Relaxed structures from a DFT study of O on C's site at the Lomer edge dislocation in C (Fd-3m)

They can include metastable forms and reference structures, such as a clean host or a free molecule. Learned potentials proposed many of the starting structures, and made any amorphous part.

The defect in the dipole's cell (C559O, charge -2), relaxed in r2SCAN:
560
Lattice="12.608 -12.6352 -1.2587 12.6073 12.6352 1.2585 0 0 10.0687" pbc="T T T"
C 12.617 -11.265 0.001
C 13.986 -10.377 0.001
C 11.484 -10.32 0.008
C 12.912 -7.662 0
C 15.446 -7.691 0.001
C 7.975 -7.57 0
C 10.437 -7.63 0
C 11.687 -6.756 0
C 14.19 -6.768 0
C 16.747 -6.791 0.001
C 6.722 -6.736 0
C 9.223 -6.741 0
C 5.482 -4.231 0
C 7.962 -4.231 0
C 10.396 -4.131 0
C 12.862 -4.067 0
C 15.409 -4.028 -0.002
C 18.004 -4.021 0.006
C 20.655 -4.02 0.006
C 6.722 -3.434 0
C 4.312 -3.304 0
C 9.132 -3.304 0
C 11.552 -3.188 0
C 14.053 -3.142 -0.001
C 16.64 -3.08 -0.008
C 19.329 -3.149 -0.03
C 22.019 -3.079 -0.009
C 5.923 -0.848 0
C 7.521 -0.848 0
C 0.993 -0.466 0
C 3.5 -0.544 0
C 9.944 -0.544 0
C 12.45 -0.466 0
C 14.977 -0.408 0.003
C 23.682 -0.407 0.003
C 16.581 -2.183 1.249
C 22.078 -2.183 1.249
C 19.33 -2.084 1.191
C 17.761 -1.185 1.226
C 20.897 -1.186 1.226
C 18.239 1.668 1.25
C 20.42 1.668 1.25
C 12.471 -12.155 1.259
C 14.069 -9.482 1.259
C 11.57 -9.433 1.261
C 12.872 -8.556 1.261
C 15.412 -8.602 1.259
C 10.402 -8.499 1.259
C 6.722 -5.901 1.258
C 9.222 -5.894 1.258
C 11.686 -5.873 1.259
C 14.19 -5.859 1.258
C 16.747 -5.864 1.263
C 19.33 -5.864 1.261
C 5.469 -5.067 1.258
C 7.975 -5.067 1.258
C 10.434 -5.002 1.258
C 12.906 -4.964 1.258
C 15.442 -4.944 1.257
C 18.021 -4.929 1.262
C 6.722 -2.625 1.258
C 4.377 -2.438 1.258
C 9.066 -2.438 1.258
C 11.464 -2.295 1.258
C 13.973 -2.248 1.258
C 5.637 -1.675 1.258
C 7.807 -1.675 1.258
C 3.317 -1.433 1.258
C 10.127 -1.433 1.258
C 12.598 -1.355 1.258
C 15.129 -1.299 1.256
C 23.53 -1.299 1.256
C 5.169 1.188 1.258
C 8.275 1.188 1.258
C 2.538 1.312 1.259
C 10.905 1.312 1.259
C 13.435 1.37 1.26
C 15.892 1.457 1.263
C 22.767 1.457 1.263
C 6.722 2.071 1.259
C 3.977 2.184 1.259
C 9.466 2.184 1.259
C 12.066 2.258 1.259
C 14.568 2.315 1.267
C 16.977 2.44 1.258
C 21.682 2.44 1.258
C 19.329 2.618 1.254
C 5.426 4.896 1.26
C 8.018 4.896 1.26
C 10.606 4.945 1.259
C 13.14 4.973 1.259
C 15.614 5.005 1.259
C 18.076 5.066 1.258
C 6.722 5.832 1.26
C 9.304 5.844 1.26
C 11.861 5.867 1.259
C 14.364 5.879 1.259
C 16.829 5.894 1.259
C 15.655 8.504 1.259
C 10.642 8.608 1.256
C 13.189 8.568 1.259
C 14.499 9.447 1.258
C 11.998 9.494 1.257
C 12.611 -11.269 2.517
C 13.983 -10.378 2.517
C 11.476 -10.328 2.517
C 12.913 -7.66 2.517
C 15.446 -7.689 2.518
C 7.975 -7.57 2.517
C 10.437 -7.63 2.517
C 11.687 -6.756 2.517
C 14.191 -6.767 2.517
C 16.748 -6.787 2.519
C 6.722 -6.736 2.517
C 9.222 -6.741 2.517
C 5.481 -4.231 2.517
C 7.963 -4.231 2.517
C 10.398 -4.131 2.517
C 12.865 -4.067 2.517
C 15.412 -4.03 2.516
C 18.015 -3.976 2.511
C 20.644 -3.976 2.511
C 6.722 -3.433 2.517
C 4.31 -3.304 2.517
C 9.133 -3.304 2.517
C 11.556 -3.189 2.517
C 14.061 -3.144 2.516
C 16.647 -3.085 2.513
C 22.012 -3.085 2.513
C 19.33 -3.004 2.493
C 5.923 -0.848 2.517
C 7.521 -0.848 2.517
C 0.985 -0.469 2.517
C 3.497 -0.545 2.517
C 9.947 -0.545 2.517
C 12.459 -0.469 2.517
C 14.993 -0.42 2.516
C 23.666 -0.42 2.516
C 17.605 -0.315 2.506
C 21.054 -0.315 2.506
C 5 0.311 2.517
C 8.443 0.311 2.517
C 2.395 0.427 2.517
C 11.048 0.427 2.517
C 13.58 0.48 2.517
C 16.089 0.558 2.516
C 22.57 0.558 2.515
C 18.527 0.844 2.511
C 20.132 0.844 2.511
C 6.722 2.995 2.518
C 4.043 3.088 2.518
C 9.401 3.088 2.518
C 11.982 3.153 2.518
C 14.482 3.202 2.52
C 16.915 3.305 2.516
C 21.744 3.305 2.516
C 19.329 3.428 2.515
C 5.408 3.966 2.518
C 8.035 3.966 2.518
C 10.639 4.033 2.518
C 13.18 4.079 2.519
C 15.649 4.136 2.518
C 18.089 4.229 2.517
C 20.57 4.229 2.517
C 16.829 6.741 2.517
C 9.304 6.772 2.521
C 11.861 6.776 2.517
C 14.365 6.762 2.517
C 15.617 7.633 2.517
C 8.03 7.706 2.521
C 10.609 7.692 2.516
C 13.145 7.671 2.517
C 14.587 10.34 2.517
C 12.078 10.387 2.516
C 13.453 11.28 2.517
C 12.471 -12.155 3.775
C 14.069 -9.482 3.775
C 11.569 -9.433 3.773
C 12.872 -8.557 3.773
C 15.412 -8.602 3.775
C 10.402 -8.5 3.774
C 6.722 -5.901 3.775
C 9.223 -5.894 3.775
C 11.687 -5.873 3.775
C 14.191 -5.859 3.775
C 16.751 -5.854 3.775
C 19.33 -5.85 3.775
C 5.469 -5.067 3.775
C 7.975 -5.067 3.775
C 10.434 -5.002 3.775
C 12.907 -4.964 3.775
C 15.445 -4.943 3.775
C 18.034 -4.905 3.775
C 6.722 -2.625 3.775
C 4.377 -2.438 3.776
C 9.067 -2.438 3.775
C 11.466 -2.296 3.775
C 13.977 -2.25 3.775
C 16.583 -2.184 3.775
C 22.077 -2.184 3.775
C 19.33 -2.075 3.775
C 5.637 -1.675 3.775
C 7.807 -1.675 3.775
C 3.316 -1.433 3.776
C 10.128 -1.433 3.775
C 12.601 -1.357 3.775
C 15.136 -1.304 3.775
C 23.523 -1.304 3.775
C 17.771 -1.187 3.775
C 20.888 -1.187 3.775
C 5.168 1.188 3.776
C 8.276 1.188 3.776
C 2.536 1.312 3.776
C 10.908 1.311 3.776
C 13.44 1.366 3.775
C 15.913 1.44 3.775
C 22.746 1.439 3.775
C 18.242 1.669 3.775
C 20.417 1.669 3.775
C 6.721 2.072 3.776
C 3.976 2.184 3.776
C 9.468 2.183 3.776
C 12.069 2.257 3.775
C 14.575 2.307 3.775
C 16.981 2.438 3.775
C 21.678 2.438 3.775
C 19.329 2.619 3.775
C 5.426 4.9 3.777
C 8.017 4.9 3.777
C 10.606 4.946 3.777
C 13.138 4.975 3.776
C 15.615 5.006 3.775
C 18.077 5.065 3.775
C 6.722 5.84 3.777
C 9.303 5.848 3.777
C 11.86 5.868 3.776
C 14.364 5.88 3.775
C 16.829 5.894 3.775
C 15.653 8.504 3.775
C 10.64 8.605 3.774
C 13.186 8.568 3.775
C 14.495 9.447 3.775
C 11.99 9.491 3.775
C 12.617 -11.266 5.032
C 13.985 -10.377 5.033
C 11.484 -10.32 5.025
C 12.912 -7.662 5.033
C 15.446 -7.689 5.032
C 7.975 -7.57 5.034
C 10.437 -7.63 5.034
C 11.687 -6.756 5.034
C 14.19 -6.768 5.033
C 16.748 -6.787 5.032
C 6.722 -6.736 5.034
C 9.223 -6.741 5.034
C 5.481 -4.231 5.034
C 7.963 -4.231 5.034
C 10.398 -4.131 5.034
C 12.865 -4.068 5.034
C 15.412 -4.03 5.035
C 18.015 -3.976 5.039
C 20.644 -3.976 5.039
C 6.722 -3.434 5.034
C 4.31 -3.304 5.034
C 9.133 -3.304 5.034
C 11.556 -3.189 5.034
C 14.061 -3.144 5.035
C 16.647 -3.085 5.038
C 22.012 -3.085 5.038
C 5.923 -0.848 5.034
C 7.521 -0.848 5.034
C 0.985 -0.469 5.034
C 3.497 -0.545 5.034
C 9.947 -0.545 5.034
C 12.459 -0.47 5.034
C 14.993 -0.42 5.035
C 23.666 -0.42 5.035
C 17.605 -0.315 5.045
C 21.054 -0.315 5.045
C 5 0.311 5.034
C 8.443 0.311 5.034
C 2.395 0.427 5.034
C 11.049 0.427 5.034
C 13.58 0.48 5.034
C 16.089 0.558 5.035
C 22.57 0.558 5.035
C 18.527 0.844 5.039
C 20.132 0.844 5.039
C 6.722 2.995 5.034
C 4.043 3.088 5.034
C 9.401 3.088 5.034
C 11.983 3.153 5.033
C 14.482 3.202 5.031
C 16.915 3.305 5.034
C 21.744 3.305 5.034
C 19.329 3.428 5.036
C 5.408 3.967 5.034
C 8.035 3.967 5.034
C 10.64 4.033 5.034
C 13.18 4.079 5.032
C 15.65 4.136 5.033
C 18.089 4.229 5.034
C 20.57 4.229 5.034
C 16.829 6.741 5.034
C 9.3 6.781 5.034
C 11.86 6.776 5.034
C 14.365 6.762 5.034
C 15.617 7.634 5.034
C 8.017 7.73 5.034
C 10.607 7.693 5.034
C 13.144 7.671 5.034
C 14.585 10.339 5.034
C 12.074 10.385 5.034
C 13.45 11.278 5.034
C 19.33 -3.005 5.058
C 12.482 -12.153 6.292
C 14.07 -9.482 6.292
C 11.569 -9.434 6.291
C 12.871 -8.558 6.292
C 15.413 -8.602 6.291
C 10.402 -8.499 6.292
C 6.722 -5.901 6.292
C 9.222 -5.894 6.292
C 11.686 -5.873 6.292
C 14.189 -5.86 6.292
C 16.747 -5.864 6.288
C 19.33 -5.864 6.29
C 5.469 -5.067 6.292
C 7.975 -5.067 6.292
C 10.434 -5.002 6.292
C 12.906 -4.965 6.292
C 15.442 -4.944 6.293
C 18.021 -4.929 6.289
C 6.722 -2.625 6.292
C 4.377 -2.438 6.292
C 9.066 -2.438 6.292
C 11.464 -2.295 6.292
C 13.974 -2.248 6.293
C 16.581 -2.183 6.301
C 22.078 -2.183 6.301
C 5.637 -1.675 6.292
C 7.807 -1.675 6.292
C 3.317 -1.433 6.292
C 10.127 -1.433 6.292
C 12.598 -1.356 6.293
C 15.129 -1.299 6.294
C 23.529 -1.299 6.294
C 17.761 -1.185 6.324
C 20.897 -1.186 6.324
C 5.169 1.188 6.292
C 8.275 1.188 6.292
C 2.538 1.312 6.292
C 10.906 1.312 6.292
C 13.435 1.37 6.291
C 15.892 1.457 6.288
C 22.767 1.457 6.288
C 18.239 1.668 6.301
C 20.42 1.667 6.301
C 6.722 2.071 6.292
C 3.977 2.183 6.292
C 9.467 2.184 6.292
C 12.067 2.258 6.292
C 14.568 2.315 6.284
C 16.977 2.44 6.292
C 21.682 2.44 6.292
C 19.329 2.617 6.296
C 5.426 4.9 6.291
C 8.018 4.9 6.291
C 10.606 4.946 6.291
C 13.14 4.973 6.292
C 15.614 5.005 6.292
C 18.076 5.066 6.292
C 6.722 5.84 6.291
C 9.303 5.848 6.29
C 11.861 5.867 6.292
C 14.364 5.879 6.292
C 16.829 5.894 6.292
C 15.653 8.504 6.292
C 10.64 8.605 6.294
C 13.186 8.568 6.292
C 14.495 9.447 6.292
C 11.99 9.491 6.293
C 19.33 -2.085 6.359
C 16.747 -6.791 7.55
C 18.005 -4.021 7.544
C 20.655 -4.02 7.545
C 14.977 -0.408 7.548
C 23.682 -0.407 7.548
C 16.055 0.592 7.526
C 22.604 0.592 7.526
C 14.483 3.201 7.55
C 5.408 3.966 7.55
C 10.639 4.033 7.55
C 9.304 6.771 7.547
C 8.03 7.706 7.547
C 12.617 -11.266 7.551
C 13.987 -10.376 7.551
C 11.482 -10.323 7.551
C 12.912 -7.662 7.551
C 15.445 -7.691 7.55
C 7.975 -7.569 7.551
C 10.437 -7.63 7.551
C 11.687 -6.756 7.551
C 14.19 -6.768 7.551
C 6.722 -6.736 7.551
C 9.223 -6.741 7.551
C 5.482 -4.232 7.551
C 7.962 -4.232 7.551
C 10.396 -4.132 7.551
C 12.862 -4.067 7.55
C 15.409 -4.028 7.553
C 6.722 -3.434 7.551
C 4.312 -3.304 7.551
C 9.132 -3.304 7.551
C 11.552 -3.188 7.551
C 14.053 -3.142 7.552
C 16.64 -3.08 7.559
C 19.329 -3.149 7.581
C 22.019 -3.08 7.559
C 5.923 -0.848 7.551
C 7.521 -0.848 7.551
C 0.993 -0.466 7.551
C 3.5 -0.544 7.551
C 9.944 -0.544 7.551
C 12.451 -0.466 7.551
C 17.562 -0.302 7.583
C 21.096 -0.303 7.583
C 5.002 0.311 7.551
C 8.442 0.311 7.551
C 2.4 0.428 7.551
C 11.044 0.428 7.551
C 13.571 0.482 7.551
C 18.52 0.837 7.561
C 20.139 0.836 7.561
C 6.722 2.995 7.55
C 4.043 3.088 7.55
C 9.4 3.088 7.55
C 11.982 3.153 7.55
C 16.914 3.306 7.551
C 21.745 3.306 7.551
C 19.329 3.431 7.552
C 8.035 3.966 7.55
C 13.18 4.078 7.55
C 15.649 4.136 7.551
C 18.088 4.23 7.551
C 20.571 4.23 7.551
C 16.829 6.741 7.551
C 11.862 6.775 7.551
C 14.365 6.762 7.551
C 15.617 7.633 7.551
C 10.609 7.691 7.552
C 13.145 7.671 7.551
C 14.587 10.34 7.551
C 12.078 10.387 7.551
C 13.453 11.28 7.551
C 12.482 -12.153 8.81
C 14.07 -9.482 8.81
C 11.569 -9.434 8.811
C 12.871 -8.558 8.811
C 15.413 -8.602 8.81
C 10.402 -8.499 8.81
C 6.722 -5.901 8.81
C 9.222 -5.894 8.81
C 11.686 -5.873 8.81
C 14.189 -5.86 8.81
C 16.746 -5.868 8.81
C 19.33 -5.875 8.81
C 5.469 -5.067 8.81
C 7.975 -5.067 8.81
C 10.434 -5.002 8.81
C 12.905 -4.964 8.81
C 15.442 -4.944 8.81
C 18.02 -4.943 8.81
C 6.722 -2.625 8.81
O 19.327 -2.505 8.81
C 4.38 -2.438 8.81
C 9.064 -2.438 8.81
C 11.455 -2.294 8.81
C 13.947 -2.241 8.81
C 16.529 -2.138 8.81
C 22.129 -2.138 8.81
C 5.638 -1.676 8.81
C 7.806 -1.676 8.81
C 3.321 -1.432 8.81
C 10.122 -1.432 8.81
C 12.584 -1.355 8.81
C 15.092 -1.306 8.81
C 23.567 -1.305 8.81
C 17.51 -1.047 8.81
C 21.147 -1.048 8.81
C 5.169 1.189 8.81
C 8.275 1.188 8.81
C 2.539 1.313 8.81
C 10.904 1.313 8.81
C 13.435 1.369 8.81
C 15.897 1.455 8.81
C 22.762 1.455 8.81
C 18.24 1.673 8.81
C 20.419 1.672 8.81
C 6.722 2.071 8.809
C 3.978 2.184 8.809
C 9.466 2.184 8.81
C 12.064 2.259 8.81
C 14.57 2.312 8.81
C 16.977 2.441 8.81
C 21.682 2.441 8.81
C 19.329 2.622 8.81
C 5.426 4.896 8.809
C 8.018 4.896 8.809
C 10.606 4.945 8.809
C 13.14 4.973 8.81
C 15.614 5.005 8.81
C 18.076 5.066 8.81
C 6.722 5.832 8.809
C 9.304 5.844 8.808
C 11.861 5.867 8.81
C 14.364 5.879 8.81
C 16.828 5.894 8.81
C 15.655 8.504 8.809
C 10.642 8.608 8.812
C 13.189 8.568 8.809
C 14.499 9.447 8.81
C 11.998 9.494 8.811
C 17.562 -0.302 10.037
C 21.096 -0.303 10.036
C 5.002 0.311 10.068
C 8.442 0.312 10.068
C 2.4 0.428 10.069
C 11.044 0.428 10.069
C 13.57 0.482 10.069
C 16.055 0.592 10.093
C 22.604 0.592 10.093
C 18.52 0.837 10.058
C 20.139 0.836 10.058
C 6.722 2.994 10.068
C 4.043 3.087 10.068
C 9.4 3.087 10.068
C 11.982 3.153 10.069
C 14.483 3.201 10.07
C 16.914 3.306 10.068
C 21.745 3.306 10.068
C 19.329 3.431 10.067
C 5.408 3.965 10.069
C 8.035 3.965 10.068
C 10.639 4.033 10.069
C 13.18 4.078 10.069
C 15.649 4.136 10.069
C 18.088 4.23 10.069
C 20.571 4.23 10.069
C 16.829 6.741 10.068
C 9.305 6.767 10.068
C 11.862 6.775 10.068
C 14.365 6.762 10.068
C 15.618 7.634 10.068
C 8.031 7.693 10.068
C 10.609 7.691 10.068
C 13.146 7.671 10.068
C 14.596 10.342 10.068
C 12.105 10.395 10.068
C 13.467 11.28 10.068
